DFT results

With WC, we obtain for SrCaZr2O6 (P4/mmm) (remark: doubtful) a hole conductivity effective mass (directional harmonic mean) of 1.235 m_e.